Computed values

PET-MAD-S 1.6 (machine-learned potential) run on AsCuFSr (P4/nmm) finished: lowest zone-centre optic mode frequency (negative when imaginary) = 75.59 cm^-1